formula, space group, case, theory, remark, result
Ta₂NbWRu₂, Cmmm, -, r²SCAN, -, volume per atom 16 Å³/atom
Pd2Au3Sn2, C2/m, "(100) surface, 13.8 Å film", vdW-DF3-opt2, doubtful: it includes the strain energy of another functional's geometry, surface energy γ 1.1 J/m²
Cu₂SnTe₃, Cm, -, r²SCAN, -, cell parameter a 7.482 Å; b 12.99 Å; c 4.363 Å
Ti₃Nb₂CN₄, I4mm, "neutral Nb vacancy (V(Nb)) (next to 4 C and 2 N), supercell size: 50 atoms", PBEsol, -, electronic density of states near the Fermi level (within about 0.4 eV) 0.371 states/eV per atom
YPdBi₂, P4/nmm, -, PET-OMAD-S (machine-learned potential), -, volume per atom 24 Å³/atom
ordered Cd₀.₅Zn₀.₅Se₀.₅Te₀.₅, Pm, -, HSE06, -, theoretical widest DOS gap near the Fermi level EF 1.570 eV; theoretical electronic gap between occupied and empty levels 1.570 eV
Ag₃PS₄, Pmn2₁, "Co atom occupying an Ag lattice site (Co(Ag)) (site 2 of 2), 1 of 12 replaced", PBEsol, -, ΔE_sub 0.6 eV
TaV₄Mo₅, P4/mmm, -, TASK, -, electronic density of states near the Fermi level (within about 0.2 eV) 0.717 states/eV per atom